Computed values

Cu3WTi4 (space group P4/mmm, No. 123), -4.5% (100) biaxial strain by DFT-PBEsol → average volume per atom 14.2 Å^3/atom
Ba2ZnAsBi (space group P21/m), -1% biaxial strain in the (010) plane by DFT-PBEsol → average volume per atom 34.2 Å^3/atom
Ga3AuSc3Ge2 (space group P-62m, No. 189) by HSE12s → average volume per atom 18.1 Å^3/atom
In4PAsBiSb (space group Pm, No. 6) by DFT-PBEsol → average volume per atom 31.3 Å^3/atom
ordered Zr0.5Ti0.5SiSe (space group P4mm, No. 99) by PET-MAD-S 1.6 (machine-learned potential) → average volume per atom 17.7 Å^3/atom
NbPtIn (space group P-62m) by PET-OMAD-S (machine-learned potential) → average volume per atom 17.4 Å^3/atom
SnTiAgS4 (space group Imma, No. 74), +2% [001] uniaxial strain by DFT (r2SCAN) → average volume per atom 21.4 Å^3/atom
Al2Cu3CoHf2 (space group P3m1, No. 156), +1.6% [11-20] uniaxial strain by DFT-PBEsol → average volume per atom 14.7 Å^3/atom